{"compound": "pristine NiSi(010) in the Pnma setting with b as the smallest lattice parameter", "system": "surface Ni atom (bonded to 4 Si, and to Cl and Hf of the adsorbate; 0.3 Å above the adsorbate-free surface's top heavy atom) beside intact adsorbed HfCl4, adsorption density 0.89 nm⁻²", "method": "r2SCAN+rVV10", "remark": "the thin slab distorts; the surface is metastable, as it has a lower form", "shortest Ni–Si bond [Å]": 2.25, "Ni-Si bond length (max) [Å]": 2.35, "nickel–chlorine bond distance to the adsorbate [Å]": 2.34, "nickel–hafnium bond distance to the adsorbate [Å]": 3.07}